Simulation summary

Calculations on Pd3MgY2 (P-3m1) with r2SCAN meta-GGA yield a ρ_calc of 7.28 g/cm3, a decomposition energy (negative if stable) of 32 meV/atom, a cohesive energy (E_coh) of 4.53 eV/atom and a DOS at the Fermi level of 0.48 per eV per atom.
Calculations on AlGaZnO4 (Imma) with r2SCAN meta-GGA yield a ρ_calc of 5.44 g/cm3, a decomposition energy (negative if stable) of 8 meV/atom and a cohesive energy (E_coh) of 5.20 eV/atom.
With r2SCAN meta-GGA, we obtain for stannite CdCu2SiTe4 a ρ_calc of 5.77 g/cm3, a decomposition energy (negative if stable) of 10 meV/atom and a cohesive energy (E_coh) of 3.06 eV/atom. Experiment gives it a density of 5.8811 g/cm³ (tetragonal, calculated from X-ray cell).
With r2SCAN meta-GGA, we obtain for Mo4Nb (R-3m) a ρ_calc of 9.87 g/cm3, a decomposition energy (negative if stable) of 2 meV/atom, a cohesive energy (E_coh) of 5.86 eV/atom and a DOS at the Fermi level of 0.47 per eV per atom.